compound	symmetry	theory	result
K2NaTlO3	P21/c	r²SCAN	elastic constant C11 53.9 GPa; elastic constant C12 32.8 GPa; elastic constant C13 25.3 GPa; elastic constant C22 65.1 GPa; elastic constant C23 23.4 GPa; elastic constant C33 69.8 GPa
cubic Ga₈PtO₈	Fm3̄m	r²SCAN	elastic constant C11 352 GPa; elastic constant C12 80.6 GPa; elastic constant C44 47.9 GPa
triclinic C₃₂H₂₆N₂O₂S₄	P1̄	r²SCAN+rVV10	elastic constant C45 -1.2 GPa; elastic constant C46 -1.4 GPa; elastic constant C56 0.1 GPa
monoclinic C₇H₆HgI₂N₂	P2₁/c	r²SCAN+rVV10	elastic constant C46 2.2 GPa
orthorhombic MnTe₂O₅	Pbcn	r²SCAN+U	elastic constant C44 24.3 GPa; elastic constant C55 45.7 GPa; elastic constant C66 30.3 GPa
MnTi5Te10	P-1	r²SCAN+rVV10	elastic constant C24 10.1 GPa; elastic constant C25 -4.1 GPa; elastic constant C26 -2.4 GPa; elastic constant C34 7.3 GPa; elastic constant C35 6.3 GPa; elastic constant C36 -1.4 GPa
La8GeP5	I-4	r²SCAN+rVV10	elastic constant C16 0.8 GPa
monoclinic Mn₃O₅B	P2/m	r²SCAN+U	elastic constant C11 299 GPa; elastic constant C12 99.2 GPa; elastic constant C13 125 GPa; elastic constant C22 247 GPa; elastic constant C23 99.6 GPa; elastic constant C33 296 GPa